According to r2SCAN, Ga₂Zn₃Ag₂ (C2/m) has a mean density of states in a window of roughly ±0.2 eV centred on E_F of 0.276 states/eV per atom. According to r2SCAN, the ordered Mg₁.₅Zn₀.₅Au(101) surface (P4/mmm) (9.4 Å thick film) has a mean density of states in a window of roughly ±0.2 eV centred on E_F of 0.372 states/eV per atom. At the LDA level, the Ag₃Au₂Pd₂(110) surface (C2/m) (7.3 Å thick film) shows a mean density of states in a window of roughly ±0.2 eV centred on E_F of 0.377 states/eV per atom. According to HSE06, SnPd₆Te₂ (P6̄2m) has a mean density of states in a window of roughly ±0.2 eV centred on E_F of 0.336 states/eV per atom. According to r2SCAN+SOC, the InRh₃Mg₂(110) surface (P4/mmm) (6.6 Å thick film) has a mean density of states in a window of roughly ±0.2 eV centred on E_F of 0.661 states/eV per atom. According to HSE06, Y₂SbTe (P4/mmm) has a mean density of states in a window of roughly ±0.2 eV centred on E_F of 0.321 states/eV per atom and a ⟨v_F⟩ of 8.289 10⁵ m/s. According to r2SCAN, a thin (110)-oriented layer of Ga₂In₃Mg₄ (about 8 Å thick, orientation given in the ordered crystal's axes, with aluminum in place of the outermost indium) has a mean density of states in a window of roughly ±0.2 eV centred on E_F of 0.284 states/eV per atom. At the r2SCAN level, the MnZr₄(101) surface (I4/m) (8.9 Å thick film) shows a mean density of states in a window of roughly ±0.2 eV centred on E_F of 1.009 states/eV per atom. According to PBEsol, the W₄V₅Ta(110) surface (P4/mmm) (8.7 Å thick film) has a mean density of states in a window of roughly ±0.2 eV centred on E_F of 1.015 states/eV per atom. At the r2SCAN+D3(BJ) level, the RhLaBa₂O₆(110) surface (Fm3̄m) (12.0 Å thick film) shows a mean density of states in a window of roughly ±0.2 eV centred on E_F of 0.291 states/eV per atom, a spin polarization around the Fermi energy of -99.94 % and a maximum local spin moment of 1.080 μ_B. According to HISS, the (100) surface of RhCo2Pt (I-4m2) (3.7 Å film) has a mean density of states in a window of roughly ±0.2 eV centred on E_F of 0.263 states/eV per atom, a spin polarization around the Fermi energy of -6.14 % and a maximum local spin moment of 2.519 μ_B. According to HSE06, the (100) surface of CoGaGe (P4/nmm) (3.9 Å film) has a mean density of states in a window of roughly ±0.2 eV centred on E_F of 0.222 states/eV per atom and a spin polarization around the Fermi energy of 8.16 %. At the r2SCAN+SOC level, the GaAgAu₂Ba(100) surface (I4̄m2) (6.7 Å thick film) shows a mean density of states in a window of roughly ±0.2 eV centred on E_F of 0.382 states/eV per atom. According to PBEsol, AlAg₄Au₅ (P4/mmm) has a mean density of states in a window of roughly ±0.2 eV centred on E_F of 0.267 states/eV per atom, a G_Hill of 28.33 GPa, a Hill Young's modulus E_H of 79.76 GPa, an elastic stiffness constant C11 of 174.3 GPa, an elastic stiffness constant C12 of 119.5 GPa and an elastic stiffness constant C13 of 136.6 GPa. According to PBEsol, the (11-20) surface of Sm2CN2O2 (P-3m1) (9.5 Å film) (remark: doubtful) has a mean density of states in a window of roughly ±0.2 eV centred on E_F of 1.886 states/eV per atom and a spin polarization around the Fermi energy of 100 %. According to HISS, the Y₂LaMg₅(100) surface (I4/mmm) (5.3 Å thick film) has a mean density of states in a window of roughly ±0.2 eV centred on E_F of 0.725 states/eV per atom. At the PBEsol level, the (010) surface of NiAgIn2 (Imm2) (8.6 Å film) (remark: doubtful: the cells may differ in a second way, such as a distortion that only some of them made, so their differences needn't come from the stated change) shows a mean density of states in a window of roughly ±0.2 eV centred on E_F of 0.499 states/eV per atom. According to r2SCAN, the (010) surface of YRuSi (Pnma) (6.4 Å film) has a mean density of states in a window of roughly ±0.2 eV centred on E_F of 0.722 states/eV per atom. At the PBEsol level, a thin (101̄0)-oriented layer of VMoC₂ (≈10 Å thick, C → Ge substitution at the outermost C sites) shows a mean density of states in a window of roughly ±0.2 eV centred on E_F of 0.817 states/eV per atom. According to optPBE-vdW, the (001) surface of IrPt8 (I4/mmm) (3.9 Å film) has a mean density of states in a window of roughly ±0.2 eV centred on E_F of 1.458 states/eV per atom. According to r2SCAN, the (100) surface of CuAl2-type Ta2Ni (I4/mcm) (6.2 Å film) has a mean density of states in a window of roughly ±0.2 eV centred on E_F of 1.018 states/eV per atom. According to PBEsol, the AlTa₄Ge(100) surface (I422) (9.4 Å thick film) has a mean density of states in a window of roughly ±0.2 eV centred on E_F of 0.797 states/eV per atom. According to r2SCAN, the NiCo₃Fe₃(112̄0) surface (R3m) (3.7 Å thick film) has a mean density of states in a window of roughly ±0.2 eV centred on E_F of 0.666 states/eV per atom, a spin polarization around the Fermi energy of -55.08 % and a maximum local spin moment of 3.183 μ_B. At the r2SCAN level, the PdSrSb(100) surface (I4₁md) (9.0 Å thick film) shows a mean density of states in a window of roughly ±0.2 eV centred on E_F of 0.613 states/eV per atom. According to PBEsol, the (100) surface of CrIr (Cmmm) (5.7 Å film) has a mean density of states in a window of roughly ±0.2 eV centred on E_F of 1.215 states/eV per atom, a spin polarization around the Fermi energy of 6.15 % and a maximum local spin moment of 1.250 μ_B. According to HSE06, the AlAu₂Ba₆(100) surface (Fmmm) (11.4 Å thick film) has a mean density of states in a window of roughly ±0.2 eV centred on E_F of 0.792 states/eV per atom. According to r2SCAN, the Sn₂Pd₂Ba(100) surface (P4/nmm) (4.7 Å thick film) has a mean density of states in a window of roughly ±0.2 eV centred on E_F of 0.595 states/eV per atom. At the r2SCAN level, the CuMgP(101̄0) surface (P6̄2m) (5.4 Å thick film) (remark: doubtful) shows a mean density of states in a window of roughly ±0.2 eV centred on E_F of 0.247 states/eV per atom. At the vdW-DF-cx level, a thin (110)-oriented layer of RuV (≈13-Å-thick layer) shows a mean density of states in a window of roughly ±0.2 eV centred on E_F of 1.353 states/eV per atom. At the HSE06 level, a thin (110)-oriented layer of HgGd (≈13 Å thick, Gd → Mn substitution at the outermost Gd sites) shows a mean density of states in a window of roughly ±0.2 eV centred on E_F of 0.426 states/eV per atom, a spin polarization around the Fermi energy of -10.83 % and a maximum local spin moment of 7.339 μ_B. According to vdW-DF-cx, the PtRh₅(110) surface (P4/mmm) (7.6 Å thick film) has a mean density of states in a window of roughly ±0.2 eV centred on E_F of 1.843 states/eV per atom. According to vdW-DF, the SnAgSc(112̄0) surface (P6̄m2) (4.7 Å thick film) has a mean density of states in a window of roughly ±0.2 eV centred on E_F of 1.096 states/eV per atom.